Simulation summary

- clean (110) surface of tungsten, reaction [C3H7O]* + HfCl4 → Cl* + [C3H7O]HfCl3 at a full inhibitor layer of isopropanol (bound by iPrOH → C3H7O* + ½ H2; 4.0 per nm²), 1.48 nm² cell, gas at 10 Pa: transition-state theory on r2SCAN+rVV10 (remark: not checked against measurements; a higher saddle may lie on the way; an unconfirmed saddle; the separated products may be too high; with estimated vibrations) log10(net TOF / s⁻¹) at 150 °C, without competing reactions -12.4, log10(net TOF / s⁻¹) at 250 °C, without competing reactions -10.2, log10(net TOF / s⁻¹) at 350 °C, without competing reactions -8.7